Calculated properties

- H2O adsorbed on the Mo(110) surface precovered with 4.5 × 10^14 N(CH3)2/cm², cell cross-section 1.12 nm^2: RPBE//rev-vdW-DF2 (remark: the same calculation in rev-vdW-DF2 missed its lab check on clean surfaces) E_ad (negative = bound) 0.19 eV
- adsorption system of SiF4 on hydroxylated In2O3(111) (bixbyite), 3.4 bridging OH nm^-2, intact molecule, surface coverage 0.56 nm^-2: HSE06-D3//r2SCAN+rVV10 (remark: not checked against measurements) energy of adsorption, negative when adsorption is favorable -1.65 eV
- CoH(PF3)4* on Co/Si-terminated CoSi(100) precovered with 2.6 PF3/nm², cell cross-section 1.56 nm^2: r2SCAN+rVV10//rev-vdW-DF2 (remark: the same calculation in rev-vdW-DF2 missed its lab check on clean surfaces; the energy of spin polarization is rev-vdW-DF2's; the slab's lower magnetic state isn't used) E_ad (negative = bound) -1.03 eV, change in adsorption energy relative to the clean surface (positive = weaker binding) -0.19 eV
- MoI4 on the Si-terminated (110) surface of Mo3Si precovered with 7.4 Cl/nm², cell cross-section 1.35 nm^2: rev-vdW-DF2 (remark: this method missed its lab check on clean surfaces; the layer rearranges into a higher form than its reference, and a lower one may exist) E_ad (negative = bound) -1.12 eV
- CF3CHO adsorbed on Ir(111) already carrying 3.9 N adatoms per square nanometre, cell cross-section 1.03 nm^2: optB88-vdW//rev-vdW-DF2 (remark: the same calculation in rev-vdW-DF2 missed its lab check on clean surfaces) E_ad (negative = bound) -0.80 eV, change in adsorption energy relative to the clean surface (positive = weaker binding) 0.35 eV
- NH2 adsorbed on GaN(0001) with 3/4 of the surface Ga atoms capped by H, intact molecule, surface coverage 0.95 nm^-2: HSE06-D3//r2SCAN+rVV10 (remark: not checked against measurements; the slab has an unscreened polarization field; at best metastable, as a reacted form is lower in r2SCAN+rVV10) energy of adsorption, negative when adsorption is favorable -1.67 eV
- CH3OH adsorbed on the Ru(10-15) surface precovered with 8.9 × 10^14 CO/cm², cell cross-section 1.35 nm^2: RPBE//rev-vdW-DF2 (remark: the same calculation in rev-vdW-DF2 missed its lab check on clean surfaces; the search may have missed a lower arrangement of the layer) E_ad (negative = bound) 0.27 eV, change in adsorption energy relative to the clean surface (positive = weaker binding) 0.68 eV
- F2 adsorbed on hydroxylated monoclinic HfO2(001), with 7.6 bridging OH per nm², coverage 0.95 per nm², intact: r2SCAN+rVV10 (remark: not checked against measurements; at best metastable, as a reacted form is lower in r2SCAN+rVV10) energy of adsorption, negative when adsorption is favorable -0.22 eV
- Si2H6 on fluorinated r-TiO2(110) with terminal and bridging F densities of 5.2 and 5.2 nm⁻², intact molecule, surface coverage 0.87 nm^-2: HSE06-D3//r2SCAN+rVV10 (remark: not checked against measurements; depends on the slab's thickness; the surface is metastable, as it has a lower form; at best metastable, as a reacted form is lower in r2SCAN+rVV10) energy of adsorption, negative when adsorption is favorable -0.40 eV
- NO on a free-standing WSe2 monolayer, intact molecule, surface coverage 0.66 nm^-2: RPBE-D3//r2SCAN+rVV10 (remark: not checked against measurements) energy of adsorption, negative when adsorption is favorable -0.14 eV
- acetic acid adsorbed on amorphous Ta2O5 with 4.7 OH per nm², intact molecule, surface coverage 0.79 nm^-2: rev-vdW-DF2//r2SCAN+rVV10 (remark: not checked against measurements; one small patch, and a learned potential made the glass; the surface is metastable, as it has a lower form; at best metastable, as a reacted form is lower in r2SCAN+rVV10) energy of adsorption, negative when adsorption is favorable -1.12 eV
- SiCl4 adsorbed on Si-terminated CoSi2(111) carrying 3.4 preadsorbed C2H5C5H4 per nm², cell cross-section 1.49 nm^2: optB88-vdW//rev-vdW-DF2 (remark: the same calculation in rev-vdW-DF2 missed its lab check on clean surfaces; the layer has a lower arrangement that the search missed) E_ad (negative = bound) -0.54 eV
- Al(N(CH3)2)F2(ads) on NiAl(100) with outermost Al layer: optB88-vdW//rev-vdW-DF2 (remark: the same calculation in rev-vdW-DF2 missed its lab check) E_ad (negative = bound) -3.18 eV, formation energy referenced to solid Al and gas-phase CH4, NH3, HF and H2 -4.51 eV
- Al(C2H5)3 adsorbed on Al-terminated RuAl(100) carrying 2.5 preadsorbed C2H5C5H4 per nm², cell cross-section 1.61 nm^2: optB88-vdW//rev-vdW-DF2 (remark: the same calculation in rev-vdW-DF2 missed its lab check on clean surfaces) E_ad (negative = bound) -1.01 eV
- CH4/NiO(100) adsorption system with a bare substrate, intact molecule, surface coverage 0.73 nm^-2: rev-vdW-DF2//r2SCAN+rVV10 (remark: not checked against measurements; no Hubbard U) energy of adsorption, negative when adsorption is favorable -0.17 eV
- B2H6 on an unsupported h-BN monolayer, intact molecule, surface coverage 0.74 nm^-2: ωB97M-V//r2SCAN+rVV10 (remark: not checked against measurements) energy of adsorption, negative when adsorption is favorable -0.26 eV